Calculated properties

formula  space group  case  functional  remark  result
an O vacancy with added Se near the interface of amorphous SiO2 on amorphous InGaZnO4  -  1.3 Å into the amorphous InGaZnO4 from interface 1  HSE06  one site in one model; a metastable level; the glass itself may hold the carrier; includes a wider rearrangement of the stack; an unsure charge correction; this method missed its lab check  thermodynamic charge-state transition energy (+4/+3) measured from the valence band top of amorphous InGaZnO4 2.60 eV
Si2H6 decomposition (Si2H6* → 2 SiH3*) on Ni/Si-terminated NiSi(111) predosed with 1.7 CH2CHCH2 per nm²  -  surface cell area 1.16 nm²  RPBE//rev-vdW-DF2  an adsorbed state may be short-lived; it may split as it lands; the saddle has no imaginary mode on a rigid slab; the surface itself rearranges; an earlier saddle may be higher; the reactant is unbound in this method, so this means little  activation barrier relative to the adsorbed reactant 0.41 eV
Ru48Ta12N40 as a non-crystalline solid  -  from a melt-quench simulation  PBEsol  some light atoms bonded to each other; a learned potential made the glass  smallest distance between two tantalum atoms 3.00 Å; minimum Ta–N pair distance r_min 1.91 Å; minimum Ta–Ru pair distance r_min 2.56 Å; smallest distance between two nitrogen atoms 1.18 Å; minimum N–Ru pair distance r_min 1.83 Å; smallest distance between two ruthenium atoms 2.41 Å
HfZrO4 (hafnium zirconium oxide)  #7  v_O–Y_Zr pair, polar orthorhombic phase, Hf and Zr in alternate (001) planes, charge 0, spin 1/2, on the O site with 1 Hf and 2 Zr at a mean 2.11 Å, about C1 symmetry, nucleus: O with 2 Hf at 2.04 to 2.13 Å and 1 Zr at 2.17 Å, 2.13 Å from the atom with the most spin  r2SCAN on HSE06 geometries  in a test radical the isotropic part was over 25% off the all-electron value  isotropic hyperfine parameter a for ¹⁷O -9.22 MHz; ¹⁷O anisotropic hfi parameter (A∥ − a)/2 -2.14 MHz
BN  #216  B primary knock-on atom (PKA), one 117 eV recoil event along [-1 1 0.2] in a 184-atom cell at 0 K, 4-fold coordinated by N, launched 43° from the vector to a bonded neighbour, initial line of flight passing 0.3 Å from the B atom 2.5 Å ahead  PBEsol on r2SCAN geometries  not checked against measurements  excess energy of the relaxed damaged cell over the undamaged cell 28.96 eV
interstitial F in amorphous In-Ga-Zn oxide (In:Ga:Zn = 3:1:1)  -  -  r2SCAN  a learned potential made the glass; not checked against measurements; a lower hop is often missed; one hop doesn't show how mobile it is  site-to-site standard deviation of the lowest single-hop migration barrier of F in charge state -1 0.28 eV
hexagonal SiC (4H, P6₃mc) with 1.3×10²¹ Tl atoms/cm³ occupying 2.78% of the C positions  -  neutral dopants periodically arranged on hexagonal sites (4 Si neighbors, symmetry 3m), undoped lattice constants from r2SCAN, SOC omitted  HSE06 on r2SCAN geometries  not checked against measurements; another form is close in energy, and other methods may prefer it  doping-induced shift ΔE of the lowest sublevel of the split CB edge for minority-spin electrons -0.005 eV; spectral weight of the lowest level of the split conduction band edge (minority spin) 69 %; shift of the second-lowest minority-spin CBM-derived level upon doping 0.155 eV; minority-spin spectral weight of the second-lowest CBM sublevel 18 %
shorted capacitor of monoclinic (P21/c) HfO2 (001) between RuAl(110) electrodes  -  8 cation planes thick, clamped to the polar phase's lattice, twofold axis a along the polar phase's long axis, CsCl-type RuAl strained to fit the film, abrupt single-domain model, at the wider of its two interfaces  r2SCAN+rVV10  not checked against measurements  density of atomic contacts across the interface between film-side Hf and electrode-side Ru 14.0 per nm²; d_min(Hf_film–Ru_electrode) 2.79 Å; average Hf–Ru contact length (Hf in the film, Ru in the electrode) 3.18 Å; density of atomic contacts across the interface between film-side Hf and electrode-side Al 12.7 per nm²; d_min(Hf_film–Al_electrode) 2.89 Å; average Hf–Al contact length (Hf in the film, Al in the electrode) 3.25 Å
bare Ir(111) surface  -  band of the Ir-H stretch of IrH bonded to 9 Ir and Si (one mode per cell) at the reacting site before the step SiH2Cl* → SiH2* + Cl* (earlier: SiH2Cl2 dissociates at its bond to Cl), cell area 1.0 nm²  r2SCAN+rVV10  such values missed their lab check in r2SCAN+rVV10; one H had left the Si atom beforehand, which the equation doesn't show  harmonic frequency ω 2158 cm^-1; Morse-corrected vibrational frequency 2078 cm^-1; harmonic frequency with H replaced by D 1530 cm^-1
clean (10-10) face of Al0.5Ga0.5N  -  reaction Ga(CH3)3(g) → Ga(CH3)2* + CH3* (dissociative adsorption; Ga(CH3)2 goes to the N atom and CH3 to the Ga atom) at two bonded surface atoms (bare Ga and bare N), 1.27 nm² surface cell  r2SCAN+rVV10  one random arrangement of the alloy  r(Ga-N), bond formed, in the product geometry 1.86 Å; r(C-Ga), bond formed, in the product geometry 1.97 Å
AbA BcB AbA BcB AbA polytype of 5-layer MoSe2  -  stacking notation starts at the bottom, capitals mark anions  rev-vdW-DF2  not checked against measurements; sensitive to the choice of valence shells  layer-layer binding energy per vdW interface 22.60 meV/Å²
Y–O bond cleavage in YCl2(H2O)-OY(OH)2(H2O) (a cluster model of Y2O3) by H3PO4 in aqueous solution  -  1 M etchant, 3 more waters treated explicitly, bond from the metal to the incoming group forms first  LC-ωPBE-D3(BJ)/SMD//B3LYP-D4  this method missed its lab check; includes the metal's uptake of water; the metal may hold too few waters; forms with a further bridge, which can be much lower, were left out  Gibbs free energy change ΔG on going from the separated reactants to the second TS (Y–O bond formation) at 25 °C -171.5 kJ mol⁻¹; relative free energy of the bond-intact second intermediate bearing a new non-aqua ligand on the metal (25 °C, sum of isolated reactants set to zero) -188.1 kJ mol⁻¹; ΔG‡ for H transfer via TS3 measured from the separated reactants at 25 °C -147.7 kJ mol⁻¹
substitutional defect Lu_W in an unsupported 2H-WSe2 sheet one monolayer thick  -  -  HSE06  such sites, shapes and spins missed their lab check  M_tot (spin only, q = -2) 1 Bohr magnetons; nearest-neighbour Lu–Se distance in charge state -2 2.66 Å; q_Bader(Lu), charge state -2 1.68 e
Ru  #194  isolated 0.68 nm thick (11-20) slab, 5 atomic planes, ordered array of 5 F adatoms per nm² on the upper surface  r2SCAN  not checked against measurements; magnetic here, unlike the bulk, perhaps spuriously  surface binding energy per adsorbed F atom with respect to ½ F2 (negative if favourable, not ZPE-corrected) -3.68 eV
layered hexagonal GaN co-doped with 4.17 cat% Zn and 4.17 cat% Ge, held flat  -  zero pressure, one Ga44Zn2Ge2N48 SQS  r2SCAN+rVV10  -  effective coordination number around Ga 3.5; average bond length lav of Ga 1.934 Å; effective coordination number around Zn 3.3; average bond length lav of Zn 1.980 Å; effective coordination number around Ge 4.0; average bond length lav of Ge 1.908 Å
gaseous NF2  -  name: nitrogen difluoride  binary-encounter-Bethe (BEB) theory on G0W0 levels//ωB97X-D3(BJ)  this method missed its lab check  peak total electron-impact ionisation cross-section 4.03 Å²
AlCl3(ad) → AlCl2(ad) + Cl(ad) on Al/Ni-terminated NiAl(110) precovered with 22.4 × 10¹⁴ Ni atoms/cm²  -  surface cell area 0.94 nm²  optB88-vdW//rev-vdW-DF2  the same calculation in rev-vdW-DF2 missed its lab check on clean surfaces' barriers; the surface itself rearranges; the program warned about an electronic state; the layer rearranges into a higher form than its reference, and a lower one may exist  activation barrier relative to the adsorbed reactant 0.33 eV
zincblende SiGe  #216  Y_Si, an ordered alloy, charge 0, spin 1/2, about Cs symmetry, nucleus: Ge with 4 Si at 2.40 to 2.42 Å, 3.24 Å from the atom with the most spin  PBEsol on HSE06 geometries  sensitive to the k-mesh; rough, as it's sensitive to the k-mesh; the isotropic part lacks core polarization  ⁷³Ge Fermi contact hyperfine interaction -5.73 MHz; ⁷³Ge anisotropic hf coupling A_aniso (A∥ = A_iso + 2A_aniso) -0.55 MHz
single Mn adatom on bare CoSi2(111), ending in a Si-Co-Si trilayer  -  -  rev-vdW-DF2  the same calculation in r2SCAN+rVV10 missed its lab check on metal adatoms  ΔE_ads from the free atom (negative = exothermic) -4.362 eV
sublimation 1/2 Ga2(C2H6NO)2(Et)4(s) → GaC6H16NO(g) (C2H6NO has SMILES NCC[O-])  -  hypothetical molecular crystal, P21/c, primitive cell containing 2 f.u., structure prototype: the Al analog  r2SCAN-D4//rev-vdW-DF2  the same calculation in rev-vdW-DF2 missed its lab check on differences between like compounds; the molecule's bonding changes as it leaves the crystal  electronic energy change on sublimation (no vibrational terms) 116.8 kJ mol⁻¹; molar sublimation enthalpy Δ_subH_m(298 K) 112.6 kJ mol⁻¹
diamond cubic Si  Fd-3m  Sn on Si's site next to Te on Si's site, net spin 1 μB at charge +1 and 0 μB at charge 0  HISS  depends on the cell's size; such barriers missed their lab check, and real ones can be far lower  classical barrier for electron capture at charge state +1 (configuration-coordinate diagram) 0.31 eV; ΔEb for e⁻ capture (Marcus), initial charge state +1 0.16 eV
non-crystalline In–Ga–Zn oxide with [In]:[Ga]:[Zn] = 3:2:1  -  O atom (bonded to 2 In, 1 Ga and 1 Zn; to 2 In and 1 Ga without the defect; 3.01 Å from the defect) at an O vacancy holding one H (charge +1; as H on metal; the missing O was bonded to 1 In, 1 Ga and 1 Zn; nearest metals Ga at 1.8 Å, In at 2.1 Å, Zn at 2.3 Å, Ga at 3.1 Å and In at 3.7 Å)  r2SCAN  such values missed their lab check; a learned potential made the glass; the sign means little, as η is near 1  ¹⁷O QCC (C_Q) 2.95 MHz; asymmetry parameter of the nuclear quadrupole interaction 0.99
hydroxylated hexagonal-phase La2O3 (0001) (OH coverage = 10.0 nm⁻²)  -  reaction O-H* + TiCl4 → O-TiCl3* + HCl (first ligand exchange), 1.20 nm² surface cell  r2SCAN+rVV10  this method missed its lab check on barriers; other bonds change too; the path ends above the lowest product, and the step's own rise may be far lower; the products lie above the transition state; the saddle covers only part of the step  Ea,overall incl. desorption (largest energy increase from any state to a later one) 2.09 eV
a-InGaZnO4 (cooling rate 3 K/ps)  -  O atom (bonded to 2 In and 1 Ga; 3.58 Å from the defect) at an O vacancy (charge +2; the missing O was bonded to 2 In and 1 Ga; nearest metals In at 2.0 Å, Ga at 2.1 Å, Ga at 2.5 Å, In at 2.7 Å and Ga at 3.3 Å)  r2SCAN  not checked against measurements; a learned potential made the glass; without the cell's charged background, about 0.2 eV higher per unit of positive charge; with the core hole its sign may differ  O 1s binding energy shift in the initial-state approximation, relative to the O mean in the pristine film -0.34 eV; O 1s binding energy shift in the initial-state approximation, relative to the same atom without the defect -0.41 eV